a Σ11(113) grain boundary in Mo with S for its tight atom was studied in PET-MAD (a learned potential), where its segregation energy normalized by the number of defects equals -2.27 eV and its excess volume equals 0.474 Å.

Within r2SCAN, a Σ27(115) grain boundary in Ir with B in hole 1 and S for its roomy atom and Si for its tight atom is found to have a segregation energy normalized by the number of defects of -1.67 eV, a grain boundary formation energy of -0.419 J/m2, an excess volume of 1.24 Å and a specific resistance of 1.009 fΩ m².